Calculated properties

crystal & space group & system & theory & result \\
\hline
Al$_4$CoPtRh$_2$ & R$\bar{3}$m & - & HISS & magnetic moment 0.23 μB per atom \\
Cd$_2$CuF$_8$Sr & Cmmm & - & DFT-HSE06 & largest spin moment on one atom 0.849 μB \\
CuNi & Pm$\bar{3}$m & cell parameters taken from IrCu & optB88-vdW & magnetic moment 0.11 μB per atom \\
SnSi5C6 & R3 & - & DFT (LDA) & hole mass (harmonic mean over directions) 0.695 m_e \\
HInS & P$\bar{6}$m2 & - & TM & density of states within about 0.2 eV of the Fermi level 0.277 states/eV per atom; mean Fermi velocity 5.019 10⁵ m/s \\
Na$_6$O$_7$Si$_2$ & P2/c & (001) plane strained biaxially by +2% & DFT-HSE06 & calculated smallest direct gap 5.109 eV \\
CSi$_7$ & P$\bar{4}$m2 & -3% [110] uniaxial strain & DFT-r2SCAN & lattice constant a 3.610 Å; lattice constant c 10.51 Å; density 2.531 g/cm³; mean distance to the nearest neighbour 2.206 Å; shortest distance from C to its first shell of neighbours 2.061 Å; longest distance from C to its first shell of neighbours 2.061 Å \\
CuPdRhZr & Pmmm & - & DFT-r2SCAN & volume 15.1 Å³ per atom \\